| Crystal | System | Functional | Remark | Result |
|---|---|---|---|---|
| a-InGaZnO (In:Ga:Zn = 3:1:1) | In atom (bonded to 5 O at 2.09 to 2.21 Å), quenched sample no. 7, free of defects | r2SCAN with semicore states | such values missed their lab check, which had only other elements; a learned potential made the glass | quadrupole coupling C_Q of ¹¹⁵In 302 MHz |
| amorphous InZnO_x (In/Zn = 2/1) | In atom (bonded to 5 O at 2.08 to 2.25 Å), quenched sample no. 6, free of defects | LAK on r2SCAN geometries | such values missed their lab check, which had only other elements; a learned potential made the glass; the sign means little, as η is near 1 | quadrupole coupling C_Q of ¹¹⁵In 218 MHz |
| amorphous InGaO_x (In/Ga = 3/1) | In atom (bonded to 5 O; to 6 O without the defect; 3.92 Å from the defect) at an O vacancy holding one H (charge -1; as H on metal; the missing O was bonded to 2 In and 2 Ga; nearest metals Ga at 1.8 Å, In at 2.3 Å, In at 2.6 Å, Ga at 3.4 Å and Ga at 3.5 Å) | LAK on r2SCAN geometries | such values missed their lab check, which had only other elements; a learned potential made the glass; the structure isn't a minimum in HSE06; it may ionize in a larger cell; metals trap two of the electrons, and in HSE06 such forms are almost never as stable as charge +1; includes a lasting rearrangement of the glass | quadrupole coupling C_Q of ¹¹⁵In 285 MHz |
| amorphous In-Zn oxide (In:Zn = 5:1) | In atom (bonded to 6 O; 3.07 Å from the defect) at an O vacancy holding two H (charge 0; as two H on metals; the missing O was bonded to 3 In; nearest metals In at 1.8 Å, In at 2.3 Å, In at 2.4 Å, In at 3.1 Å and In at 3.3 Å) | r²SCAN | such values missed their lab check, which had only other elements; a learned potential made the glass | quadrupole coupling C_Q of ¹¹⁵In -151 MHz; field-gradient asymmetry η 0.88 |
| amorphous In-Ga-Zn oxide (In:Ga:Zn = 3:2:1) | In atom (bonded to 5 O at 2.07 to 2.30 Å) (the highest in coupling of 3 such), defect-free, quenched sample 3 | r2SCAN with semicore states | such values missed their lab check, which had only other elements; a learned potential made the glass | quadrupole coupling C_Q of ¹¹⁵In 275 MHz |
| amorphous InGaO_x (In/Ga = 2/1) | In atom (bonded to 5 O and 1 H; to 6 O without the defect; 2.27 Å from the defect) at an O vacancy holding one H (charge -1; as H on metal; the missing O was bonded to 2 In and 1 Ga; nearest metals Ga at 1.9 Å, In at 2.2 Å, In at 2.3 Å, In at 3.0 Å and In at 3.6 Å) | HSE06 on r2SCAN geometries | such values missed their lab check, which had only other elements; a learned potential made the glass; it may ionize in a larger cell; metals trap two of the electrons, and in HSE06 such forms are almost never as stable as charge +1; includes a lasting rearrangement of the glass | quadrupole coupling C_Q of ¹¹⁵In 246 MHz |
| a-InGaZnO (In:Ga:Zn = 10:1:1) | In atom (with a share of the trapped electrons; neighbours O at 2.16, 2.21, 2.21 and 2.35 Å; nearest metal In at 3.00 Å; 1.96 Å from the defect) at an O vacancy (charge 0; the missing O was bonded to 4 In; nearest metals In at 1.7 Å, In at 2.0 Å, In at 2.5 Å, In at 2.9 Å and Zn at 3.7 Å) | HSE06 on r2SCAN geometries | such values missed their lab check, which had only other elements; a learned potential made the glass; the sign means little, as η is near 1 | quadrupole coupling C_Q of ¹¹⁵In 282 MHz; field-gradient asymmetry η 0.99 |
| amorphous In-Ga oxide (In:Ga = 1:1) | In atom (bonded to 5 O at 2.02 to 2.54 Å), defect-free, quenched sample 5 | r2SCAN with semicore states | such values missed their lab check, which had only other elements; a learned potential made the glass | quadrupole coupling C_Q of ¹¹⁵In -301 MHz |
| amorphous form of In₂O₃ | In atom (bonded to 6 O; 3.92 Å from the defect) at interstitial H (charge -1; as a hydroxyl; nearest metals In at 2.6 Å, In at 2.7 Å, In at 2.7 Å, In at 2.7 Å and In at 2.9 Å) | r²SCAN | such values missed their lab check, which had only other elements; a learned potential made the glass; it may ionize in a larger cell; metals trap two of the electrons, and in HSE06 such forms are almost never as stable as charge +1; the sign means little, as η is near 1 | quadrupole coupling C_Q of ¹¹⁵In 157 MHz; field-gradient asymmetry η 0.98 |
| a-InGaZnO (In:Ga:Zn = 2:1:2) | In atom (bonded to 5 O; 3.76 Å from the defect) at an O vacancy holding one H (charge -1; as H on metal; the missing O was bonded to 2 In and 2 Zn; nearest metals In at 2.0 Å, Zn at 2.0 Å, In at 2.1 Å, Zn at 2.3 Å and Ga at 3.4 Å) | r²SCAN | such values missed their lab check, which had only other elements; a learned potential made the glass; it may ionize in a larger cell; metals trap two of the electrons, and in HSE06 such forms are almost never as stable as charge +1 | quadrupole coupling C_Q of ¹¹⁵In 325 MHz; field-gradient asymmetry η 0.59 |
| amorphous In-Zn oxide (In:Zn = 1:2) | In atom (bonded to 5 O; 3.69 Å from the defect) at an O vacancy (charge +2; the missing O was bonded to 3 Zn; nearest metals Zn at 2.1 Å, Zn at 2.2 Å, Zn at 2.8 Å, Zn at 2.8 Å and Zn at 3.2 Å) | LAK on r2SCAN geometries | such values missed their lab check, which had only other elements; a learned potential made the glass | quadrupole coupling C_Q of ¹¹⁵In 291 MHz |
| amorphous InZnO_x (In/Zn = 1/3) | In atom (bonded to 6 O; 3.61 Å from the defect) at an O vacancy with one H 3.9 Å away (charge -1; as H on metal; the missing O was bonded to 1 In and 3 Zn; the metals nearest to the vacant site are Zn at 1.5 Å, Zn at 1.7 Å, Zn at 1.8 Å, Zn at 2.6 Å and Zn at 2.9 Å) | HSE06 on r2SCAN geometries | such values missed their lab check, which had only other elements; a learned potential made the glass; metals trap two of the electrons, and in HSE06 such forms are almost never as stable as charge +1 | quadrupole coupling C_Q of ¹¹⁵In 149 MHz |
| amorphous In-Zn oxide (In:Zn = 1:1) | In atom (bonded to 5 O and 1 H; to 5 O without the defect; 2.02 Å from the defect) at interstitial H (charge -1; as H on metal; nearest metals Zn at 1.6 Å, In at 2.0 Å, Zn at 2.4 Å, Zn at 2.7 Å and Zn at 3.1 Å) | r²SCAN | such values missed their lab check, which had only other elements; a learned potential made the glass; usually not the lowest form at this charge; includes a lasting rearrangement of the glass | quadrupole coupling C_Q of ¹¹⁵In 241 MHz; field-gradient asymmetry η 0.50 |
| amorphous InGaO_x (In/Ga = 1/2) | In atom (bonded to 6 O; to 5 O without the defect; 3.69 Å from the defect) at an O vacancy holding two H (charge 0; as two H on metals; the missing O was bonded to 1 In and 2 Ga; nearest metals Ga at 2.0 Å, Ga at 2.2 Å, In at 2.3 Å, Ga at 2.8 Å and Ga at 3.5 Å) | r²SCAN | such values missed their lab check, which had only other elements; a learned potential made the glass | quadrupole coupling C_Q of ¹¹⁵In 287 MHz; field-gradient asymmetry η 0.56 |
| low-density amorphous InGaZnO₄ (4.75 g/cm³) | In atom (bonded to 4 O and 1 H; to 5 O without the defect; 1.93 Å from the defect) at an O vacancy holding one H (charge -1; as H on metal; the missing O was bonded to 3 In; nearest metals In at 1.7 Å, In at 1.7 Å, In at 2.2 Å, Zn at 3.1 Å and Zn at 3.3 Å) | LAK on r2SCAN geometries | such values missed their lab check, which had only other elements; a learned potential made the glass; it may ionize in a larger cell; metals trap two of the electrons, and in HSE06 such forms are almost never as stable as charge +1 | quadrupole coupling C_Q of ¹¹⁵In 208 MHz |
| a-InGaZnO (In:Ga:Zn = 2:3:1) | In atom (bonded to 6 O; to 5 O without the defect; 3.92 Å from the defect) at an O vacancy holding one H (charge -1; as H on metal; the missing O was bonded to 1 In, 2 Ga and 1 Zn; nearest metals Ga at 1.6 Å, Ga at 1.8 Å, Zn at 2.5 Å, In at 2.8 Å and Ga at 3.3 Å) | LAK on r2SCAN geometries | such values missed their lab check, which had only other elements; a learned potential made the glass; metals trap two of the electrons, and in HSE06 such forms are almost never as stable as charge +1 | quadrupole coupling C_Q of ¹¹⁵In -197 MHz |
| a-InGaZnO (In:Ga:Zn = 3:1:2) | In atom (bonded to 5 O; to 6 O without the defect; 2.65 Å from the defect) at an O vacancy (charge 0; the missing O was bonded to 4 In; nearest metals In at 2.0 Å, In at 2.1 Å, In at 2.2 Å, In at 2.6 Å and Ga at 3.5 Å) | r²SCAN | such values missed their lab check, which had only other elements; a learned potential made the glass; includes a lasting rearrangement of the glass | quadrupole coupling C_Q of ¹¹⁵In 233 MHz; field-gradient asymmetry η 0.24 |
| a-InGaZnO (In:Ga:Zn = 1:3:2) | In atom (bonded to 5 O at 2.02 to 2.59 Å), quenched sample no. 6, free of defects | r2SCAN with semicore states | such values missed their lab check, which had only other elements; a learned potential made the glass | quadrupole coupling C_Q of ¹¹⁵In -263 MHz |